With r2SCAN+rVV10, we obtain for BaLu2Te4 [Pnma] a shear modulus of 26 GPa and an E-modulus of 65 GPa.

Calculations on Rb2Se4Zn3(123) [Ibam] with DFT-r2SCAN yield a surface energy γ of 0.29 J/m2.

With DFT-HSE06, we obtain for Fe7InPbS32Sc15 [Cm] a calculated band gap of 1.36 eV.

Calculations on Ca8In2O11 [Cmcm] with DFT-r2SCAN yield a shear modulus of 62 GPa and an E-modulus of 160 GPa.

Calculations on AlCoNb [Pnma] with DFT-r2SCAN yield a bulk modulus of 131 GPa.

Calculations on Nb5Os2W(11-20) [R-3m] with DFT-r2SCAN yield a surface energy γ of 2.86 J/m2.

With DFT-r2SCAN, we obtain for Heusler GaRu2V a spin polarization of the current (negative for minority spin) of 0.00 %, a lowest plasma frequency ωp along any direction of 2.13 eV, a largest principal value of the plasma frequency tensor of 2.13 eV, a resistivity–MFP product of 46.0 10⁻¹⁶ Ω m², a ρλ along the best axis of 46.0 10⁻¹⁶ Ω m² and a highest ρλ among the transport axes of 46.0 10⁻¹⁶ Ω m².

Calculations on BrCs6F35NbTa5 [P1] with DFT-HSE06 yield a calculated Eg (with SOC) of 4.81 eV.

With DFT-HSE06, we obtain for BaPd3S [Pm-3m] a calculated smallest direct gap of 0.65 eV and a calculated Eg (with SOC) of 0.15 eV.

With G₀W₀@r2SCAN, we obtain for Ga3InO6 [Cm] a quasi-particle gap from single-shot GW of 3.91 eV. Experiment gives (In0.25Ga0.75)2O3 (alloy) a band gap of 4.55 eV (PLD film).

Calculations on the (100) surface of Ba4Sb2Te [I-42d] with DFT-r2SCAN (remark: may be polar) yield a surface energy γ of 0.61 J/m2.

Calculations on AlHg2Pd2(170) [Cmmm] with DFT-r2SCAN yield a surface energy γ of 0.85 J/m2.

Calculations on Li2Mg3Al2Te2Se5 [P-3m1] with DFT-r2SCAN yield a shear modulus of 21 GPa and an E-modulus of 53 GPa.

Calculations on CaO7Pd3 [R-3] with r2SCAN+rVV10 yield a weighted surface energy of the Wulff shape of 0.93 J/m2, an area fraction of the dominant facet family in the Wulff shape of 58 %, an equilibrium crystal shape (ECS) flatness of 3.32, an elongation of the equilibrium crystal shape of 1, a sphericity of the equilibrium crystal shape of 0.74 and a nanoparticle formation energy (size 5 nm) of -0.890 eV per atom.

With r2SCAN+rVV10, we obtain for Al3C3Y(011) [Pnma] an ionization potential (IP) of 4.01 eV.

With DFT-r2SCAN, we obtain for Gd2LuMg2NO11Si3 [I-4] a shear modulus of 95 GPa and an E-modulus of 239 GPa.

With DFT-r2SCAN, we obtain for C8Ge2W2Zr7 [P6_3/mmc] a density of 8.06 g cm⁻³, an E_compound − E_competing phases of 74 meV atom⁻¹, an E_coh per atom of 7.24 eV per atom and a DOS(EF) of 0.38 per eV per atom.

Calculations on BNb2 [I4/mcm] with DFT-r2SCAN yield a bulk modulus of 230 GPa.

Calculations on GaNaO6Si2 [Pbcn] with DFT-r2SCAN yield a ΔEf of -2.67 eV per atom.

With r2SCAN+U, we obtain for Wadsley–Roth titanium niobate a density of 4.28 g cm⁻³ and an E_compound − E_competing phases of 22 meV atom⁻¹. In the lab, it shows a density of 4.34 g/cm³ (monoclinic).

Calculations on Ba2O5Sc2 [P4/mbm] with DFT-r2SCAN yield a shear modulus of 53 GPa and an E-modulus of 137 GPa.

Calculations on Rh2SbTe(20-21) [P-6m2] with r2SCAN+rVV10 yield a surface energy γ of 1.05 J/m2.

With DFT-r2SCAN, we obtain for GeS4Y4 [C2/m] a ΔEf of -2.10 eV per atom.

Calculations on Li on Mg's site in Mg2CdTe3 [Cmc21] with the study of a defect (r2SCAN+rVV10, against HSE06's band edges, with one trapped carrier's self-interaction removed) yield a mid-gap defect formation energy in the most favourable chemical-potential limit of 0.15 eV.